Computed values

Calculations on glassy Ir10N40Zr50 with r²SCAN (remark: a learned potential made the glass; this method failed its lab check) yield a sum of electronic and vibrational thermal conductivities at room temperature of 2.47 W/(m K), an electronic part of the thermal conductivity (κ_el) at room temperature of 1.86 W/(m K) and a κ_L(300 K) of 0.61 W/(m K).

With r²SCAN, we obtain for melt-quenched amorphous Zr75Ti18Si7 (remark: a learned potential made the glass; some cells are partly ordered; this method failed its lab check) a sum of electronic and vibrational thermal conductivities at room temperature of 5.16 W/(m K), an electronic part of the thermal conductivity (κ_el) at room temperature of 4.58 W/(m K) and a κ_L(300 K) of 0.58 W/(m K).

Calculations on melt-quenched amorphous Ta71Ni18Ti11 with r²SCAN (remark: a learned potential made the glass; this method failed its lab check) yield a sum of electronic and vibrational thermal conductivities at room temperature of 5.33 W/(m K), an electronic part of the thermal conductivity (κ_el) at room temperature of 4.84 W/(m K) and a κ_L(300 K) of 0.49 W/(m K).

With r²SCAN, we obtain for melt-quenched amorphous W64Ta36 (remark: a learned potential made the glass; some cells are partly ordered; this method failed its lab check) a sum of electronic and vibrational thermal conductivities at room temperature of 5.79 W/(m K), an electronic part of the thermal conductivity (κ_el) at room temperature of 5.16 W/(m K) and a κ_L(300 K) of 0.62 W/(m K).